First-principles data

compound, case, theory, remark, "C 1s core-electron binding-energy shift excluding final-state relaxation, relative to C coordinated by 3 H and Si in gas-phase SiMe₃(NMe₂) [eV]"
a-HfO2 with OH coverage of 6.7 nm⁻², "C atom (in C3H9Si; bonded to 3 H and Si; one of 3 alike) of the adsorbed product of the step O-H* + SiMe3(NMe2) → O-SiMe3* + HNMe2, coverage 0.84 per nm²", r2SCAN ΔSCF on r2SCAN+rVV10 geometries, "not checked against measurements; one small patch, and a learned potential made the glass; the product may have lower forms", -0.11